First-principles data

Task: estimate the DFT (PBEsol) result for ordered PtSi0.75Ge0.25 (No. 6).
Answer: mean distance from Si to its 8 nearest neighbours 2.618 Å and mean distance from Ge to its 8 nearest neighbours 2.655 Å

Q: What does DFT (PBEsol) give for Al3CoNi4Si2 (No. 38)?
A: The mean distance from Si to its 8 nearest neighbours is 2.415 Å.

Q: What does DFT (PBEsol) give for Al2CoNi4Si3 (No. 38)?
A: The mean distance from Si to its 8 nearest neighbours is 2.415 Å.